Simulation summary

crystal & symmetry & case & functional & remark & result & experimental value \\
\hline
CuAu-type GaInP$_{2}$ & - & - & r²SCAN+rVV10 & - & {001} Wulff area fraction 1 % & - \\
WAlB & Cmcm & (170) surface & r²SCAN & - & surface energy σ 2.17 J m⁻² & - \\
Zr4N2H & C2/m & (101) surface & r²SCAN & - & surface energy σ 1.93 J m⁻² & - \\
OsTa$_{2}$ & I4/mmm, tetragonal & (105) face & r²SCAN & - & surface energy σ 2.93 J m⁻² & - \\
PbTlCl$_{3}$ & Pnma, orthorhombic & ion: Cl, by: vacancy, directions: 3 & a learned potential (on structures that it relaxed and DFT didn't) & - & Cl vacancy migration barrier for 3D diffusion (machine-learning potential) 0.24 eV & - \\
Al$_{3}$Li$_{3}$SiTe$_{4}$Se$_{4}$ & P2, monoclinic & (10$\bar{1}$) face & r²SCAN+rVV10 & - & surface energy σ 0.56 J m⁻² & - \\
Ir$_{3}$Os$_{7}$La$_{10}$Si$_{10}$ & P2$_{1}$, monoclinic & - & r²SCAN & 34% if the elements aren't told apart & relative area of the most exposed facet family in the Wulff construction 26 % & - \\
ramsdellite TiO$_{2}$ & Pnma, orthorhombic & (101) face & r²SCAN & - & surface energy σ 0.66 J m⁻² & TiO2 (rutile, P42/mnm): mean surface energy = 2.2 J/m² (calorimetry) \\
CuRaO$_{2}$ & P4$_{2}$/mmc, tetragonal & - & r²SCAN+U & - & net spin moment 0.00 μ_B/atom & - \\
Zr$_{6}$CN$_{3}$ & R3, rhombohedral & (11$\bar{2}$3) face & r²SCAN & - & surface energy σ 1.95 J m⁻² & - \\
ZrHf$_{5}$C$_{6}$ & C2/m, monoclinic & - & r²SCAN & - & average volume per atom 12.6 Å3/atom & - \\
NiPd3Te4Se4 & P3m1 & - & r²SCAN+rVV10 & - & net spin moment 0.00 μ_B/atom & - \\
In8Ga23IrO48 & P1 & - & HSE & - & computed energy band gap 1.80 eV & - \\
Os$_{2}$Y$_{2}$O$_{7}$ & Fd$\bar{3}$m, cubic & - & r²SCAN & - & computed minimum direct energy gap 0.30 eV & - \\
MgNd$_{2}$SiO$_{6}$ & R$\bar{3}$, rhombohedral & - & r²SCAN & - & average volume per atom 10.8 Å3/atom & - \\
Tl4SeCl2 & I-42d & S on Cl's site & the study of a defect (r²SCAN+rVV10, against HSE06's band edges) & - & formation energy of the defect with the Fermi level at mid-gap, under growth conditions that favour it -0.27 eV & - \\
Be$_{3}$ZnTe$_{4}$ & P3m1, trigonal & - & r²SCAN & - & average volume per atom 24.1 Å3/atom & - \\
Rb5Ti3ON5 & Ima2 & - & r²SCANh & - & average volume per atom 20.6 Å3/atom & - \\
YPaO4 & Fd-3m & - & r²SCAN & - & shear modulus of elasticity 94 GPa; E 244 GPa & - \\
Nb$_{2}$InZnBa$_{4}$O$_{12}$ & P4/mmm, tetragonal & - & r²SCAN & - & average volume per atom 14.0 Å3/atom & - \\
1T-PdSe$_{2}$ & - & - & r²SCAN+rVV10 & - & net spin moment 0.00 μ_B/atom & - \\
orthorhombic BeSiN$_{2}$ & - & - & r²SCANh & - & heat of formation -1.42 eV atom⁻¹ & - \\
Pd2GaSi & P21/m & - & r²SCAN & - & net spin moment 0.00 μ_B/atom & - \\
ZnRuNi$_{6}$ & P4/mmm, tetragonal & - & r²SCAN & - & average volume per atom 11.3 Å3/atom & - \\
FeCoGa6 & Cmmm & - & r²SCAN & - & computed energy band gap 0.00 eV & - \\
Y3BiO6 & Ia-3 & (110) surface & r²SCAN & - & surface energy σ 1.04 J m⁻² & - \\
Th3As5S & C2/m & - & r²SCAN & - & theoretical density 8.55 g cm⁻³; decomposition energy ΔE$_{d}$ (compound minus competing phases) -5 meV per atom; E$_{coh}$ per atom 5.34 eV atom⁻¹; density of states at the Fermi level 0.21 per eV per atom & - \\
CoHfP & Pnma, orthorhombic & (210) face, slab: large & RPBE & - & adsorption energy of atomic carbon at the GGA-RPBE level 2.25 eV; adsorption energy of atomic oxygen at the GGA-RPBE level -0.62 eV; carbon adsorption energy minus oxygen adsorption energy calculated with the RPBE functional 2.87 eV & - \\
CrNi$_{7}$Y$_{7}$LiF$_{40}$ & P1, triclinic & - & r²SCAN+U & - & average volume per atom 14.0 Å3/atom & - \\
TiIn$_{3}$Mn$_{3}$SbO$_{12}$ & P2$_{1}$3, cubic & - & r²SCAN+U & the magnetic order is undecided & largest local moment 4.15 Bohr magnetons; net magnetization 0.00 T; ferromagnetic stabilization energy relative to the lowest competing magnetic order -12 meV per magnetic atom & - \\
Sn$_{23}$Bi$_{2}$Sr$_{7}$O$_{32}$ & P1, triclinic & - & r²SCAN & - & average volume per atom 18.8 Å3/atom & - \\
CuNa$_{2}$SbSe$_{4}$ & I$\bar{4}$2m, tetragonal & - & r²SCAN+rVV10 & - & average volume per atom 27.6 Å3/atom & - \\